First-principles data

formula, case, functional, remark, result
(2×1) oxygen-covered Mo(110) surface (½ ML in threefold sites), "tetrakis(dimethylamido)hafnium adsorbed on a full inhibitor layer of (dimethylamino)trimethylsilane (bound by SiMe3(NMe2) → SiC3H9* + C2H6N*; 1.1 per nm²), less one molecule per cell,, A = 1.82 nm² per cell", r²SCAN+rVV10, -, shortest distance from the molecule's Hf to the surface's Mo 3.09 Å; shortest distance from the molecule's Hf to the surface's O 2.18 Å; height of the precursor's Hf above the undisturbed layer's top heavy atom -0.9 Å; net Bader charge of the adsorbed molecule 0.27 e
clean Ru(0001), "reaction C3H7O* + H2O → iPrOH + OH* at a full inhibitor layer of isopropanol (bound by iPrOH → C3H7O* + ½ H2; 3.8 per nm²), A = 1.57 nm² per cell", rev-vdW-DF2//r²SCAN+rVV10, r2SCAN+rVV10 missed its lab check on layers' densities and losses; a lower path may exist; a structure isn't fully relaxed; includes a rearrangement of the surface, activation barrier (from the adsorbed state) 0.66 eV
bare Cu(111), "reaction [C2H2N3]* + Ru(tmm)(CO)3 → [C2H2N3]Ru(tmm)(CO)2* + CO (Ru(tmm)(CO)3 = tricarbonyl(trimethylenemethane)ruthenium) at a full inhibitor layer of 1,2,4-triazole (bound by triazole → C2H2N3* + ½ H2; 5.4 per nm²), 1.48 nm² cell, gas at 10 Pa", transition-state theory on optB88-vdW//r²SCAN+rVV10, not checked against measurements; with estimated vibrations, Arrhenius activation energy of desorption of the gaseous product (250 °C) 0.33 eV; log10 of the rate constant of desorption of the gaseous product in s⁻¹ (250 °C) 11.3
a-Ta₂O₅ (4.7 OH/nm²), "(1,3-cyclohexadiene)(p-cymene)ruthenium adsorbed, A = 1.27 nm² per cell", HSE06-D3(BJ)//r²SCAN+rVV10, not checked against measurements; one patch of a glass that a learned potential made; the slab has a lower form, molecular adsorption energy (negative if bound) -1.72 eV